Computed values

RuAl(110) with 4.0 F per nm² on its terrace, etch step *RuF2 + *F → RuF3(g) (the Ru is an adatom, and takes F from the terrace), 1.00 nm² cell; r2SCAN+rVV10 (remark: r2SCAN+rVV10's magnetism here may be an artefact); interatomic Ru-F distance in the activated complex (bond made by the reaction): 2.42 Å; interatomic Al-F distance in the activated complex (bond cleaved by the reaction): 2.55 Å; interatomic Ru-F distance in the activated complex (bond cleaved by the reaction): 4.10 Å; lower bound on the imaginary frequency of the transition state: 172 cm^-1